* orthorhombic La5Pt6 (Cmmm): r2SCAN meta-GGA average partial charge on lanthanum by Bader partitioning 1.56 e, average partial charge on platinum by Bader partitioning -1.30 e
* triclinic HgV2O2F8 (P-1): r2SCAN+rVV10 average partial charge on mercury by Bader partitioning 1.47 e, average partial charge on vanadium by Bader partitioning 2.43 e, average partial charge on oxygen by Bader partitioning -0.61 e, average partial charge on fluorine by Bader partitioning -0.64 e
* cubic PuPt3 (Pm-3m): r2SCAN meta-GGA average partial charge on plutonium by Bader partitioning 1.59 e, average partial charge on platinum by Bader partitioning -0.53 e
* triclinic Ti(IO3)4 (P-1): r2SCAN meta-GGA average partial charge on titanium by Bader partitioning 2.41 e, average partial charge on iodine by Bader partitioning 2.75 e, average partial charge on oxygen by Bader partitioning -1.12 e
* Sc4Rh3Ir (I4/mmm): r2SCAN meta-GGA average partial charge on scandium by Bader partitioning 1.59 e, average partial charge on rhodium by Bader partitioning -1.47 e, average partial charge on iridium by Bader partitioning -1.94 e
* orthorhombic FrLi2At3 (Cmcm): r2SCAN+rVV10 average partial charge on francium by Bader partitioning 0.83 e, average partial charge on lithium by Bader partitioning 0.88 e, average partial charge on astatine by Bader partitioning -0.86 e
* La2MnPt3Sb4 (P-4m2): r2SCAN meta-GGA average partial charge on lanthanum by Bader partitioning 1.62 e, average partial charge on manganese by Bader partitioning 0.57 e, average partial charge on platinum by Bader partitioning -1.22 e, average partial charge on antimony by Bader partitioning -0.04 e
* orthorhombic MnFe14Co (Cmmm): r2SCAN meta-GGA average partial charge on manganese by Bader partitioning 0.27 e, average partial charge on iron by Bader partitioning 0.00 e, average partial charge on cobalt by Bader partitioning -0.30 e
* monoclinic Sc4AsTe2Se (P2/m): r2SCAN meta-GGA average partial charge on scandium by Bader partitioning 1.58 e, average partial charge on arsenic by Bader partitioning -1.99 e, average partial charge on tellurium by Bader partitioning -1.35 e, average partial charge on selenium by Bader partitioning -1.61 e
* tetragonal Pt2MnGa: r2SCAN meta-GGA average partial charge on platinum by Bader partitioning -0.86 e, average partial charge on manganese by Bader partitioning 0.99 e, average partial charge on gallium by Bader partitioning 0.72 e
* tetragonal Ni5GeSb (P4/mmm): r2SCAN meta-GGA average partial charge on nickel by Bader partitioning -0.08 e, average partial charge on germanium by Bader partitioning 0.18 e, average partial charge on antimony by Bader partitioning 0.22 e
* monoclinic C19H11NO2 (Pc): r2SCAN+rVV10 average partial charge on carbon by Bader partitioning 0.15 e, average partial charge on hydrogen by Bader partitioning 0.07 e, average partial charge on oxygen by Bader partitioning -1.15 e, average partial charge on nitrogen by Bader partitioning -1.27 e
* orthorhombic YCoGa4 (Pmma): r2SCAN meta-GGA average partial charge on yttrium by Bader partitioning 1.60 e, average partial charge on cobalt by Bader partitioning -0.69 e, average partial charge on gallium by Bader partitioning -0.23 e
* cubic La4Pd12Sn (Im-3m): r2SCAN meta-GGA average partial charge on lanthanum by Bader partitioning 1.58 e, average partial charge on palladium by Bader partitioning -0.55 e, average partial charge on tin by Bader partitioning 0.29 e
* orthorhombic Nb2CoRh5 (Amm2): r2SCAN meta-GGA average partial charge on niobium by Bader partitioning 1.44 e, average partial charge on cobalt by Bader partitioning 0.03 e, average partial charge on rhodium by Bader partitioning -0.58 e
* orthorhombic NdNi2In (Pmma): r2SCAN meta-GGA average partial charge on neodymium by Bader partitioning 1.37 e, average partial charge on nickel by Bader partitioning -0.48 e, average partial charge on indium by Bader partitioning -0.40 e
* CaAgIn5 (P4/mmm): r2SCAN meta-GGA average partial charge on calcium by Bader partitioning 1.30 e, average partial charge on silver by Bader partitioning -0.56 e, average partial charge on indium by Bader partitioning -0.15 e
* tetragonal Ba2Nb5O9 (P4/mmm): r2SCAN meta-GGA average partial charge on barium by Bader partitioning 1.59 e, average partial charge on niobium by Bader partitioning 1.75 e, average partial charge on oxygen by Bader partitioning -1.32 e
* orthorhombic SrMgCu10 (Pmmm): r2SCAN meta-GGA average partial charge on strontium by Bader partitioning 1.34 e, average partial charge on magnesium by Bader partitioning 1.59 e, average partial charge on copper by Bader partitioning -0.29 e
* Pd3Ga2 (R-3m): r2SCAN meta-GGA average partial charge on palladium by Bader partitioning -0.40 e, average partial charge on gallium by Bader partitioning 0.60 e
* Pa2CH2 (P-3m1): r2SCAN meta-GGA average partial charge on protactinium by Bader partitioning 1.70 e, average partial charge on carbon by Bader partitioning -2.01 e, average partial charge on hydrogen by Bader partitioning -0.69 e
* triclinic C18H12F4 (P-1): r2SCAN+rVV10 average partial charge on carbon by Bader partitioning 0.11 e, average partial charge on hydrogen by Bader partitioning 0.07 e, average partial charge on fluorine by Bader partitioning -0.69 e
* tetragonal CoRh4CuGa2 (P4/mmm): r2SCAN meta-GGA average partial charge on cobalt by Bader partitioning 0.52 e, average partial charge on rhodium by Bader partitioning -0.50 e, average partial charge on copper by Bader partitioning 0.22 e, average partial charge on gallium by Bader partitioning 0.62 e
* orthorhombic BaPt (Cmcm): r2SCAN meta-GGA average partial charge on barium by Bader partitioning 1.24 e, average partial charge on platinum by Bader partitioning -1.24 e
* Sr2ScPaS6 (P21/c): r2SCAN+rVV10 average partial charge on strontium by Bader partitioning 1.57 e, average partial charge on scandium by Bader partitioning 1.89 e, average partial charge on protactinium by Bader partitioning 2.34 e, average partial charge on sulfur by Bader partitioning -1.23 e
* La5Ga5Al2 (C2/m): r2SCAN meta-GGA average partial charge on lanthanum by Bader partitioning 1.25 e, average partial charge on gallium by Bader partitioning -1.42 e, average partial charge on aluminum by Bader partitioning 0.42 e
* triclinic RbMgFe2Br8 (P1): r2SCAN+U+rVV10 average partial charge on rubidium by Bader partitioning 0.88 e, average partial charge on magnesium by Bader partitioning 1.71 e, average partial charge on iron by Bader partitioning 1.31 e, average partial charge on bromine by Bader partitioning -0.65 e
* tetragonal Y4CoAg3 (P4/mmm): r2SCAN meta-GGA average partial charge on yttrium by Bader partitioning 1.54 e, average partial charge on cobalt by Bader partitioning -1.59 e, average partial charge on silver by Bader partitioning -1.53 e
* monoclinic Pt2Ag8Au (C2/m): r2SCAN meta-GGA average partial charge on platinum by Bader partitioning -0.39 e, average partial charge on silver by Bader partitioning 0.14 e, average partial charge on gold by Bader partitioning -0.33 e
* monoclinic BaLuFe4O7 (P2_1): r2SCAN+U average partial charge on barium by Bader partitioning 1.58 e, average partial charge on lutetium by Bader partitioning 2.23 e, average partial charge on iron by Bader partitioning 1.45 e, average partial charge on oxygen by Bader partitioning -1.37 e
* CrCu3Au12 (P4/mmm): r2SCAN meta-GGA average partial charge on chromium by Bader partitioning 1.00 e, average partial charge on copper by Bader partitioning 0.42 e, average partial charge on gold by Bader partitioning -0.19 e
* orthorhombic Cu6GaSn (Pmm2): r2SCAN meta-GGA average partial charge on copper by Bader partitioning -0.08 e, average partial charge on gallium by Bader partitioning 0.21 e, average partial charge on tin by Bader partitioning 0.26 e